Simulation summary

Within r2SCAN+rVV10, AsMgNa (space group P63mc) (remark: without LO-TO splitting) is found to have an ω_max(Γ) of 275 1/cm.

paraelectric hexagonal GaO3Y was studied in r²SCAN (remark: without LO-TO splitting), where its ω_max(Γ) equals 732 1/cm.

CuIn3Pb2S7 (space group Cm) was studied in r²SCAN (remark: without LO-TO splitting), where its ω_max(Γ) equals 319 1/cm.

Within r²SCAN, N6Sr (space group R-3m) (remark: without LO-TO splitting) is found to have an ω_max(Γ) of 2208 1/cm.